Calculated properties

- Ag12Zn3Al in P4/mmm, neutral carbon in an interstitial position, 32-atom cell: r2SCAN largest shift of a host atom 0.133 Å
- CaMgLaAg in P4mm: r2SCAN formation energy -0.19 eV per atom
- KLiHgF6 in P312: vdW-DF-cx elastic constant C33 26.78 GPa, elastic constant C44 13.15 GPa, Poisson's ratio (Hill average) 0.348, longitudinal speed of sound in a polycrystal 2.966 km/s, transverse speed of sound in a polycrystal 1.430 km/s, elastic Debye temperature 187.1 K
- Ag2Cu3In in Cm, (010) face, 4.6 Å film: optB88-vdW (remark: doubtful: it includes the strain energy of another functional's geometry) surface energy 1.25 J/m²
- Co5Ni4Cu2Ag in Cm: PBEsol net magnetic moment 0.87 μB per atom
- ThOHCl in R-3m: r2SCAN+D3(BJ) lattice constant a 3.915 Å, lattice constant c 30.33 Å, density 7.041 g/cm³, mean distance to the nearest neighbour 2.438 Å, mean spacing of the layers 10.11 Å
- Cs2AgCl7 in I4/mmm, (010) face, 7.6 Å film: HSE06 mean distance to the nearest neighbour 2.559 Å, distance between the film's outermost nuclei 7.112 Å, shortest distance between two atoms 2.269 Å
- TaNb3AsP3 in Cm, N substituting for P (site 5 of 6), 1 in 12: HSE06 density of states within about 0.4 eV of the Fermi level 0.144 states/eV per atom
- TiCl2 in Fmm2, sheet, 4 layers: rev-vdW-DF2 cleavage energy 0.28 J/m²
- LaTiAlGe2 in I-4m2, substitutional vanadium on the titanium site, 1 in 5: r2SCAN+D3(BJ)-ATM (remark: doubtful: it includes the strain energy of another functional's geometry) substitution energy 0.64 eV
- GeSiO4 in Cmmm, (010) face, 15.3 Å film: r2SCAN surface energy 1.28 J/m²
- Cd4SeTe3 in Pc, neutral cadmium vacancy (site 1 of 4), 32-atom cell: DD-r2SCANH calculated widest gap near the Fermi level 1.391 eV, largest spin moment on one atom 0.194 μB
- YZrSe3 in P21/m: LDA (remark: doubtful: it includes the strain energy of another functional's geometry) formation energy -1.61 eV per atom
- Ir7Al in Fm-3m: optPBE-vdW density of states within about 0.4 eV of the Fermi level 0.859 states/eV per atom
- Mg2CdO3 in Cc, neutral O vacancy (site 1 of 3), 36-atom cell, from the pure elements: HSE06 (remark: doubtful: it includes the strain energy of another functional's geometry) formation energy 3.84 eV
- CoSb2O6 in P-31m, neutral antimony vacancy, 27-atom cell: revTPSS (remark: not the ground state) calculated gap between filled and empty levels 0.000 eV
- ScTaRuIr in F-43m, substitutional hafnium on the tantalum site, 1 in 8: HSE06 density of states within about 0.4 eV of the Fermi level 0.622 states/eV per atom
- Sn3O4 in P21/c, substitutional selenium on the tin site (6-fold site), 1 in 12: optB88-vdW (remark: doubtful: it includes the strain energy of another functional's geometry) substitution energy 4.16 eV
- Ca2PtO4 in Pbam, (100) surface, 8.6 Å film: HISS+SOC ionization potential 5.71 eV
- RaCd2P2 in I4/mmm, neutral Cd interstitial, 25-atom cell, from the pure elements: PBEsol formation energy 3.82 eV
- TaW2Mo in Immm: r2SCAN density of states within about 0.4 eV of the Fermi level 0.412 states/eV per atom
- Fe2Ge in I4/mmm, (101) face, 11.3 Å film: HSE06 net magnetic moment 1.93 μB per atom
- Sr2LaTaO6 in P21/c, neutral tantalum on the lanthanum site, 40-atom cell: mBEEF (remark: doubtful: the moment doesn't fit the electron count, so bands are partly filled on this k-mesh) net spin moment of the cell 0.884 μB, largest spin moment on one atom 0.552 μB
- In7NP6 in Cm: HSE06 calculated widest gap near the Fermi level 0.473 eV, calculated gap between filled and empty levels 0.473 eV
- Nb2Pt3S6Se4 in P3m1, neutral sulfur vacancy (site 3 of 6), 45-atom cell, from the pure elements: r2SCAN+D3(BJ) formation energy 2.16 eV
- Fr2PtH2 in I4/mmm: r2SCAN formation energy -0.34 eV per atom
- Ga2AlN2P in Imm2, (100) surface, 8.5 Å film: GAM ionization potential 5.34 eV
- HfVF6 in Fm-3m, substitutional niobium on the vanadium site, 1 in 4: DD-PBE0 (remark: doubtful: a missing or small moment may come from starting with too little spin, or none) net spin moment of the cell 6 μB
- Nb2PtSi2 in C2/m, neutral oxygen in an interstitial position, 30-atom cell: OFR2 (remark: doubtful: the average over energy may be far from the value at the Fermi level itself, and can even change the other way) density of states within about 0.4 eV of the Fermi level 0.447 states/eV per atom
- NbAu2 in P6/mmm, (10-10) surface, 16.0 Å film: HSE06 (remark: doubtful) work function 5.29 eV
- A15 Ta3Sn: r2SCAN density of states within about 0.4 eV of the Fermi level 0.944 states/eV per atom
- MgMn2Cl6 in C2/m, neutral manganese vacancy, 36-atom cell: PBEsol+DMFT (remark: not the ground state) largest lasting moment of a d shell in the paramagnet 4.865 μB, largest instantaneous moment of a d shell 4.878 μB